Zn3S2Se in Cc, -2.4% uniaxial strain along [100], other dimensions held by HSE06@PBE → computed smallest direct gap 3.257 eV
1T-stannic selenide in P-3m1, -1% biaxial strain in the (0001) plane by PBEsol+D3(BJ) → energy relative to the unstrained cell 1.777 meV/atom, mean in-plane stress, positive in tension -1.201 GPa
GdAgCu5 in R-3m by PBE+U → lattice constant a 5.025 Å, lattice constant c 29.86 Å
AlCu2InO4 in P-3m1, -0.8% biaxial strain in the (0001) plane by PBE+D3(BJ) (remark: without LO-TO splitting) → highest zone-center phonon frequency 744 cm⁻¹